{"compound": "monoclinic Cr5Co3P4", "space_group": "Pm", "method": "r2SCAN meta-GGA", "density [g/cm³]": 6.60, "energy above competing phases [meV/atom]": -14, "cohesive energy [eV/atom]": 4.29, "states at Fermi level [per eV per atom]": 0.39}
{"compound": "triclinic V4Mo2O13", "space_group": "P1", "method": "r2SCAN+U", "bulk modulus [GPa]": 69}
{"compound": "orthorhombic CsPbBi", "space_group": "P212121", "method": "HSE06 hybrid DFT", "calculated band gap [eV]": 1.31}
{"compound": "tetragonal Fe9Ni2Ir5", "space_group": "P4/mmm", "method": "r2SCAN meta-GGA", "bulk modulus [GPa]": 225}